DFT results

Crystal, Symmetry, Method, Maximum local spin moment [μB]
V2Se5, Cmmm, PBE, 0.767
Sr2VGaO5, Ima2, r2SCAN, 1.780